| formula | symmetry | case | method | adsorption energy of Cl by r2SCAN [eV] | adsorption energy of OH by r2SCAN [eV] | adsorption energy of Cl less that of OH by r2SCAN [eV] |
|---|---|---|---|---|---|---|
| Al2Be3Co | R-3m | (0001) slab | r2SCAN | -2.05 | -2.32 | 0.27 |